Calculated properties

| Crystal | System | Method | Remark | Average back-bond ICOHP to Al before surface modification (bonds that stay intact, surface Al that receives 1 added S) [eV] | Mean ICOHP of remaining aluminum–aluminum back bonds after the modification at surface Al attached to 1 added S [eV] |
|---|---|---|---|---|---|
| Al(111) + 4.8 S/nm² (adsorbed on the bare surface) | A = 0.83 nm² per surface cell | r2SCAN+rVV10 | from a provisional projection | -1.97 | -1.77 |